First-principles data

[r²SCAN+rVV10] DyZrSb (I4/mmm): nearest-neighbour Zr–Zr distance = 3.00 angstrom, minimum zirconium–antimony bond distance d_min = 3.06 angstrom, minimum dysprosium–antimony bond distance d_min = 3.09 angstrom